Simulation summary

With HSE06, we obtain for W2Si3C5 (P3m1) (remark: without LO-TO splitting) a highest Γ-point phonon frequency of 824 cm⁻¹.